r2SCAN+D3(BJ) predicts that a neutral S vacancy in a sheet of GaSF (48-atom cell) (remark: doubtful) has an electron affinity of 4.31 eV.

DFT-PBEsol predicts that a (0 1 0) slab of Sr$_{2}$HfTe$_{4}$ in Pbam, no. 55 (thickness t = 13.1 Å) has an electron affinity of 3.82 eV.

HSEsol predicts that a (0 1 0) slab of Ga$_{3}$NP$_{2}$ in Imm2, no. 44 (thickness t = 5.5 Å) has an electron affinity of 4.76 eV.

DFT (LDA) predicts that a (11$\bar{2}$0) slab of Mg$_{2}$Cd$_{3}$S$_{4}$Se in R3m, no. 160 (thickness t = 4.1 Å) has an electron affinity of 3.64 eV.

HSE03 gives the (010) surface of InGa2BAs4 in Cm (7.8 Å film) an electron affinity of 4.01 eV.

MS1 gives Pb substituting for Sn in a sheet of HfSnPtSe6 (1 in 4) an electron affinity of 5.33 eV.

vdW-DF2 gives a sheet of MgSnGe$_{2}$O$_{6}$ in R3, no. 146 (layer count 1) (remark: doubtful) an electron affinity of 3.12 eV.

DFT-HSE06 predicts that a (001) film of NdTeCl (t ≈ 8 Å, outermost Te atoms replaced with Se) has an electron affinity of 4.55 eV.

N12 gives a (0 1 0) slab of PbCdSn$_{2}$Te$_{4}$ in C2/m, no. 12 (thickness t = 11.1 Å) an electron affinity of 3.78 eV.

HISS+SOC gives a sheet of MoSSe in Pnnm (3 layers) an electron affinity of 4.02 eV.

vdW-DF-cx predicts that a (1 1 0) slab of NaAlF$_{4}$ in Cmcm, no. 63 (thickness t = 3.5 Å) has an electron affinity of 1.89 eV.

DFT-r2SCAN predicts that platinum substituting for nickel in a sheet of NiS$_{2}$ (1 of 8 replaced) has an electron affinity of 4.46 eV.

DFT-PBEsol gives a (0 1 0) slab of SrHOBr in C2/m, no. 12 (thickness t = 6.4 Å) an electron affinity of 1.73 eV.

HISS gives a (10-10) film of MgSc$_{2}$SnO$_{6}$ (~9 Å thick, indexed on the ordered crystal's axes, outermost Sc replaced by Ga) an electron affinity of 4.47 eV.

r2SCAN+D3(BJ)-ATM+SOC predicts that the (110) surface of Mg2ZnS2Se in Cmc21 (18.0 Å film) has an electron affinity of 3.19 eV.

HSE06+D3 gives a sheet of WSTe in R3m, no. 160 (N = 2 layers) (remark: doubtful) an electron affinity of 2.87 eV.

DFT-r2SCAN gives a (001) film of Sr$_{5}$Sn$_{2}$ (thickness: approx. 8 Å) an electron affinity of 2.75 eV.

DFT-r2SCAN gives a (0 1 0) slab of Ta$_{2}$VO$_{6}$ in C2/m, no. 12 (thickness t = 5.6 Å) an electron affinity of 2.46 eV.

DFT-PBEsol gives a (1 0 0) slab of Zn$_{2}$VO$_{4}$ in C2/m, no. 12 (thickness t = 10.2 Å) an electron affinity of 4.37 eV.

DFT-PBEsol predicts that a (11$\bar{2}$0) slab of ScInSe$_{2}$ in R$\bar{3}$m, no. 166 (thickness t = 5.8 Å) has an electron affinity of 4.02 eV.

DFT-r2SCAN gives the (11-20) surface of CuCoS2 in R-3m (8.3 Å film) an electron affinity of 5.34 eV.

r2SCAN+rVV10 gives a (0 1 0) slab of Sc$_{3}$BiS$_{6}$ in P2$_{1}$/m, no. 11 (thickness t = 7.5 Å) an electron affinity of 4.15 eV.

MS0 predicts that a (10$\bar{1}$0) slab of Na$_{6}$OTe$_{2}$ in P$\bar{3}$m1, no. 164 (thickness t = 11.8 Å) has an electron affinity of 2.86 eV.

DFT (LDA) predicts that a sheet of Ca2PbI6 in P-31m (3 layers) has an electron affinity of 3.36 eV.

DFT-r2SCAN gives the (010) surface of YScO4 in Cm (7.1 Å film) an electron affinity of 1.19 eV.

WC gives the (11-20) surface of KAuCl2 in P63/mmc (9.9 Å film) an electron affinity of 2.13 eV.

DFT (LDA) predicts that a (1 0 0) slab of KLiS in P4/nmm, no. 129 (thickness t = 8.5 Å) has an electron affinity of 1.98 eV.

DFT-r2SCAN predicts that a (0 1 0) slab of Si in P2$_{1}$/m, no. 11 (H-capped slab of thickness 9.6 Å) (remark: doubtful: the cell isn't fully relaxed) has an electron affinity of 3.19 eV.

r2SCAN+rVV10 predicts that a sheet of ordered GeSe$_{0.5}$Te$_{0.5}$ in Pmc2$_{1}$, no. 26 (N = 3 layers) (remark: doubtful: the cells may differ in a second way, such as a distortion that only some of them made, so their differences needn't come from the stated change) has an electron affinity of 3.67 eV.

TASK predicts that a (1 1 0) slab of ordered Cd$_{0.5}$Hg$_{0.5}$S in I$\bar{4}$2d, no. 122 (thickness t = 6.2 Å) has an electron affinity of 3.63 eV.

HSE03 predicts that a (1 0 0) slab of Ca$_{2}$AsH in P4/nmm, no. 129 (thickness t = 8.7 Å) has an electron affinity of 1.40 eV.

DFT-PBEsol gives a (1 0 0) slab of Na$_{2}$CdSnS$_{4}$ in I$\bar{4}$, no. 82 (thickness t = 16.1 Å) an electron affinity of 4.16 eV.